Task: estimate the HSE06 + one-dimensional multiphonon theory result for the H–Y complex (H_i–Y_Hf) in baddeleyite-type hafnium dioxide (total magnetic moment 1 μB for q = +1 and 0 μB for q = 0) (remark: the host also self-traps holes; from an extrapolated curve; such values missed their lab check badly, and real capture can be far faster).
Answer: direct multiphonon capture cross-section at 300 K (hole capture at charge 0) 5.2e-16 cm², direct multiphonon capture cross-section at 150 K (hole capture at charge 0) 5.4e-17 cm², direct multiphonon capture cross-section at 450 K (hole capture at charge 0) 1.5e-15 cm², direct multiphonon capture coefficient at 300 K (hole capture at charge 0) 3.5e-09 cm³/s and activation energy of the capture cross-section near 300 K (hole capture at charge 0) 0.08 eV

Task: estimate the DD-r2SCAN + one-dimensional multiphonon theory with HSE06 coupling result for the vacancy–Ga complex (V_In–Ga_Zn) in monoclinic indium gallium zinc oxide (No. 10) (cation-ordered structure, In site coordinated by 6 O, average distance 2.19 Å, total magnetic moment 2 μB for q = +2 and 1 μB for q = +1) (remark: the same atoms are lower as another defect; from an extrapolated curve; other routes probably dominate; such values missed their lab check badly, and real capture can be far faster).
Answer: direct multiphonon capture cross-section at 300 K (electron capture at charge +2) 2.4e-19 cm²

Task: estimate the r2SCAN+rVV10 result for an M-phase (P21/c) ZrO2 (001) film with 6 layers of metal ions and vacuum on both sides (dopants in the second cation layer: 1 Ge for Zr in a bare 2×1 cell of 54 Å²) (remark: not checked against measurements).
Answer: mean effective coordination number of Ge 5.1, mean bond length of Ge 1.881 Å, mean Bader charge of Ge 2.50 e and mean change in the bond vectors far from the dopants 0.03 Å

Q: What does RPBE//rev-vdW-DF2 give for MeCp-covered Rh(100) (A = 1.16 nm²) (remark: not checked against measurements; a forced packing, past saturation)?
A: The mean formation energy per adsorbate (4.3 per nm², against CH4(g) and H2(g)) is 7.70 eV.

Q: What does HSE06 on r2SCAN geometries give for an In atom (bonded to 7 O; 3.92 Å from the defect) at interstitial H (charge -1; as a hydroxyl; nearest metals In at 2.4 Å, Zn at 2.4 Å, In at 2.5 Å, Ga at 2.6 Å and In at 3.1 Å) in amorphous In-Ga-Zn-O (In:Ga:Zn = 3:2:1) (remark: such values missed their lab check, which had only other elements; a learned potential made the glass; metals trap two of the electrons, and in HSE06 such forms are almost never as stable as charge +1)?
A: The quadrupole coupling C_Q of ¹¹⁵In is 177 MHz.

Q: What does r2SCAN with HSE06 band edges give for Fe at the Li position (Fe_Li) in rhombohedral LN (No. 161) (dopant-favourable growth limit, (Δμ_Fe, Δμ_Li) = (0, -2.33) eV with respect to the elements) (remark: a lower state may be missing; not checked against measurements)?
A: The formation energy with Fermi level at valence band top (charge +5) is -10.49 eV.

Task: estimate the HSE06-D3(BJ)//r2SCAN+rVV10 with a CCSD(T) cluster correction result for the etch step (*CH2)2(*O)SiF + HF(g) + NH3(g) → (*CH2)2SiF2 + *OH + NH3(g) (HF breaking the Si-O back bond, with NH3 as the proton's relay; CH2 in place of two of the site's O neighbours) on low-cristobalite SiO2(101) carrying 4.9 single silanol (≡Si–OH) sites per nm² (in-plane cell area of 1.63 nm²) (remark: not checked against measurements; a better way to the gas may need less).
Answer: desorption energy of the gaseous product 0.40 eV

Q: What does RPBE//rev-vdW-DF2 give for AlH(CH3)2(a) → AlH(CH3)(a) + CH3(a) on Al-terminated Al3Ta(110) with 8.6 adsorbed CH3O per nm² (A = 1.4 nm²) (remark: this method puts whole depositions too far uphill; the surface itself rearranges; the layer rearranges into a higher form than its reference, and a lower one may exist; an adsorbed state may be short-lived; the layer rearranges into a lower form than its reference; the layer has a lower arrangement that the search missed)?
A: The reaction energy (each species adsorbed separately) is 0.62 eV.